Calculated properties

crystal, space group, theory, real dielectric function ε_1(633 nm), imaginary part of the dielectric constant at a wavelength of 633 nm
Y3Pd3Ga, "C2/m, #12", r2SCAN meta-GGA, -5.9, 15